Compound; Symmetry; System; Method; Net spin on all the Fe atoms [electrons]; Net spin on all the In atoms [electrons]; Net spin on all the Si atoms [electrons]
diamond cubic Si; Fd-3m; In on Si's site next to interstitial Fe, charge 0, spin 3/2, about C2v symmetry; r²SCAN on HSE06 geometries; 2.53; 0.07; 0.40